First-principles data

Σ3(111) GB in Mo with S segregated to the small-volume substitutional site by r²SCAN (CP2K, on a learned potential's structure, mesh ang: 28, transmission mesh ang: 130) -> specific GB resistivity γ 1.282 fΩ m²
a Σ13(510) grain boundary in Mo with its tight atom taken out, in a 2-fold cell by r²SCAN (our DFT code, on a learned potential's structure) -> specific GB resistivity γ 0.815 fΩ m²